[r²SCAN+rVV10] Hf0.5Zr0.5O2:Tm (Pca2₁, 6.25% cation-site substitution, 1.56% of O sites vacant for charge balance), relaxed lattice parameters and positions (zero stress), one Hf15Zr15Tm2O63 SQS, no configurational averaging: mean Bader charge on Tm atoms = 2.20 e, mean Bader charge on Hf atoms = 2.73 e, mean Bader charge on Zr atoms = 2.69 e, mean Bader charge on O atoms = -1.36 e